DFT results

the gas-phase reaction MgCpMe → MgCp + Me / PBE0-D3(BJ) / initial-state Mg-C bond length for the ligand that is lost 2.077 Å / summed Wiberg-Mayer bond order to the departing ligand 0.61 / relaxed force constant (1/compliance constant) of the scissile bond 163 N/m / Bader fragment charge of the leaving ligand before dissociation -0.76 e / ΔE_elec for dissociation into unrelaxed fragments 307 kJ/mol